Simulation summary

Crystal & Case & Functional & Remark & d_min(C_ads-W_surf) [angstrom] & d_min(O_ads-W_surf) [angstrom] & Largest change in C–O bond distance upon adsorption [angstrom] & Largest change in Ru–C bond distance upon adsorption [angstrom] & Largest change in C–C bond distance upon adsorption [angstrom] \\
\hline
tricarbonyl(2,3-dimethylbutadiene)ruthenium adsorbed on W(110), with half a layer of O in threefold hollows (2×1) & molecularly adsorbed at 0.88 per nm² & r2SCAN+rVV10 & at best metastable, as a reacted form is lower in r2SCAN+rVV10 & 2.19 & 2.12 & 0.217 & 0.134 & -0.039 \\